First-principles data

With PBE0-D3(BJ)//ωB97X-D3(BJ), we obtain for gaseous ScBr (name: scandium monobromide) (remark: not checked against measurements; a ground state's spin is unsure) a vertical ionization energy of 6.55 eV, an adiabatic ionization energy of 6.48 eV, a vertical electron affinity of 1.06 eV and an adiabatic electron affinity of 1.11 eV.